DFT results

r2SCAN ΔSCF predicts that a Zn atom (with a share of the trapped electrons; neighbours O at 1.92 and 1.94 Å; nearest metal Ga at 2.55 Å; 1.4 Å from the defect) at an O vacancy (charge 0; the missing O was bonded to 1 Ga and 2 Zn; nearest metals Zn at 1.4 Å, Zn at 1.6 Å, Ga at 1.6 Å, Zn at 3.5 Å and Ga at 3.6 Å) in InGaZnO4 (amorphous, low density, 5.24 g/cm³) (remark: not checked against measurements; a learned potential made the glass) has a Zn 2p core-level shift (CLS) from the mean Zn binding energy in the pristine film of 0.41 eV.